Simulation summary

Calculations on Li4RaN2 (I41/amd) with r2SCAN+SOC yield a r²SCAN bandgap including SOC of 0.55 eV.
With r²SCAN, we obtain for ZrAuB (Cmcm) a ΔEf of -0.78 eV/atom.